Calculated properties

Compound & Symmetry & Theory & Average electron effective mass [mₑ] \\
\hline
half-Heusler IrSbTi & No. 216 & r2SCAN meta-GGA & 0.71 \\